Computed values

TiNb5Sb2 [P-4m2] by r2SCAN (remark: doubtful) => electron-phonon resistivity at 300 K 131.2 uOhm cm
Ca2Al2In [Immm, no. 71] by PBEsol => electron-phonon resistivity at 300 K 28.8 uOhm cm
LiMgPtSn [F-43m] by PBEsol => electron-phonon resistivity at 300 K 8.9 uOhm cm
Ba2Sr2Cu [P4/mmm, no. 123] by PBEsol => electron-phonon resistivity at 300 K 58.7 uOhm cm
PdCuSb2 [P-3m1] by r2SCAN => electron-phonon resistivity at 300 K 13.0 uOhm cm
Mg5Sc3 [I4/mmm] by PBEsol => electron-phonon resistivity at 300 K 34.8 uOhm cm
Ta2SiGe3 [C2] by r2SCAN => electron-phonon resistivity at 300 K 36.6 uOhm cm [measured: TaGe1.5Si0.5 (alloy, P6222): resistivity = 46 μΩ cm (298 K)]
Hf3MoC2Si2 [P3m1] by PBEsol => electron-phonon resistivity at 300 K 30.4 uOhm cm